amorphous InGaZnO4 (cooled at 270 K/ps), O atom (bonded to 1 In and 2 Zn at 1.85 to 2.08 Å), defect-free, quenched sample 2 / LAK on r2SCAN geometries (remark: such values missed their lab check; a learned potential made the glass) / quadrupole coupling C_Q of ¹⁷O: 2.90 MHz